{"compound": "Pd8Te", "space_group": "I4/mmm, #139", "method": "DFT (r2SCAN)", "shear elastic modulus [GPa]": 30, "tensile modulus [GPa]": 84}
{"compound": "Sr3Sc(BO3)3", "space_group": "R-3", "method": "DFT (r2SCAN)", "shear elastic modulus [GPa]": 48, "tensile modulus [GPa]": 123}
{"compound": "NaAlP2S6", "space_group": "P-31c", "method": "DFT (r2SCAN)", "shear elastic modulus [GPa]": 14, "tensile modulus [GPa]": 34}
{"compound": "RbCuMnS2", "space_group": "I-4m2, #119", "method": "DFT (r2SCAN)", "shear elastic modulus [GPa]": 22, "tensile modulus [GPa]": 56}
{"compound": "CoPd5", "space_group": "C2/m, #12", "method": "DFT (r2SCAN)", "shear elastic modulus [GPa]": 63, "tensile modulus [GPa]": 170}
{"compound": "GdPb3", "space_group": "Pm-3m, #221", "method": "r2SCAN+rVV10", "shear elastic modulus [GPa]": 13, "tensile modulus [GPa]": 38}
{"compound": "Nd2Zn2Ga3", "space_group": "Cmcm, #63", "method": "DFT (r2SCAN)", "shear elastic modulus [GPa]": 53, "tensile modulus [GPa]": 129}
{"compound": "SnVO4", "space_group": "I41md", "method": "r2SCAN+U", "shear elastic modulus [GPa]": 106, "tensile modulus [GPa]": 275}
{"compound": "Fe4CoAl5", "space_group": "P4/mmm, #123", "method": "DFT (r2SCAN)", "shear elastic modulus [GPa]": 98, "tensile modulus [GPa]": 240}
{"compound": "Cu2Al2Se3S", "space_group": "C2, #5", "method": "DFT (r2SCAN)", "shear elastic modulus [GPa]": 33, "tensile modulus [GPa]": 87}
{"compound": "KInTe2", "space_group": "I4/mcm, #140", "method": "r2SCAN+rVV10", "shear elastic modulus [GPa]": 14, "tensile modulus [GPa]": 34}
{"compound": "MgCdZn2S4", "space_group": "I-42m", "method": "DFT (r2SCAN)", "shear elastic modulus [GPa]": 25, "tensile modulus [GPa]": 68}
{"compound": "BaSn2Bi", "space_group": "Cm, #8", "method": "r2SCAN+rVV10", "shear elastic modulus [GPa]": 16, "tensile modulus [GPa]": 41}
{"compound": "Y3Ni6Zn2", "space_group": "Im-3m, #229", "method": "DFT (r2SCAN)", "shear elastic modulus [GPa]": 55, "tensile modulus [GPa]": 141}
{"compound": "Ca3Ni2Sn7", "space_group": "Cmmm, #65", "method": "DFT-PBEsol", "shear elastic modulus [GPa]": 22, "tensile modulus [GPa]": 60}
{"compound": "BiCu3O6", "space_group": "Cmmm", "method": "DFT (r2SCAN)", "shear elastic modulus [GPa]": 61, "tensile modulus [GPa]": 163}
{"compound": "Sc5Pt4Ge6", "space_group": "Immm, #71", "method": "DFT (r2SCAN)", "shear elastic modulus [GPa]": 63, "tensile modulus [GPa]": 164}
{"compound": "MnAl2Si", "space_group": "P4_2/mnm, #136", "method": "DFT (r2SCAN)", "shear elastic modulus [GPa]": 90, "tensile modulus [GPa]": 219}
{"compound": "monoclinic FeAsO4", "space_group": "P2_1/c, #14", "method": "r2SCAN+U", "shear elastic modulus [GPa]": 41, "tensile modulus [GPa]": 105}
{"compound": "CuIn2PSe2", "space_group": "I-4m2, #119", "method": "DFT (r2SCAN)", "shear elastic modulus [GPa]": 26, "tensile modulus [GPa]": 70}
{"compound": "LiInS2", "space_group": "Pna2_1, #33", "method": "r2SCAN+rVV10", "shear elastic modulus [GPa]": 17, "tensile modulus [GPa]": 46}
{"compound": "Ni7As", "space_group": "Fm-3m", "method": "DFT (r2SCAN)", "shear elastic modulus [GPa]": 82, "tensile modulus [GPa]": 217}
{"compound": "Sc3PtAl3Ge2", "space_group": "P-62m, #189", "method": "DFT (r2SCAN)", "shear elastic modulus [GPa]": 73, "tensile modulus [GPa]": 181}
{"compound": "Sc3Fe7B2", "space_group": "R-3m", "method": "DFT (r2SCAN)", "shear elastic modulus [GPa]": 89, "tensile modulus [GPa]": 222}
{"compound": "CuIn3Sb2Te2", "space_group": "P-4m2, #115", "method": "DFT (r2SCAN)", "shear elastic modulus [GPa]": 22, "tensile modulus [GPa]": 56}
{"compound": "K2NaCrF6", "space_group": "Fm-3m, #225", "method": "r2SCAN+U", "shear elastic modulus [GPa]": 31, "tensile modulus [GPa]": 78}
{"compound": "BaPdGe", "space_group": "P213", "method": "DFT (r2SCAN)", "shear elastic modulus [GPa]": 21, "tensile modulus [GPa]": 58}
{"compound": "CaMg4Zn2", "space_group": "P42/mnm", "method": "DFT (r2SCAN)", "shear elastic modulus [GPa]": 21, "tensile modulus [GPa]": 53}
{"compound": "ZnCoF6", "space_group": "R-3, #148", "method": "DFT (r2SCAN)", "shear elastic modulus [GPa]": 32, "tensile modulus [GPa]": 70}
{"compound": "Ti2V", "space_group": "I4/mmm, #139", "method": "DFT-PBEsol", "shear elastic modulus [GPa]": 28, "tensile modulus [GPa]": 79}
{"compound": "Sr2OTe", "space_group": "P4/nmm, #129", "method": "r2SCAN+rVV10", "shear elastic modulus [GPa]": 21, "tensile modulus [GPa]": 56}
{"compound": "SnSi3", "space_group": "P-4m2", "method": "DFT (r2SCAN)", "shear elastic modulus [GPa]": 53, "tensile modulus [GPa]": 129}